First-principles data

crystal, case, functional, remark, ferroelectric switching barrier [meV per 4-atom cell]
"an SnS-type monolayer of Sn2SeTe (Sn and Se above, Sn and Te below)", uniform polarization reversal at fixed lattice, PBEsol, not checked against measurements, 6.99
SnS-type Janus monolayer SnSiTe2 having Si–Te atoms on the top face and Sn–Te atoms on the bottom face, uniform polarization reversal at fixed lattice, r²SCAN+rVV10, not checked against measurements, 184.04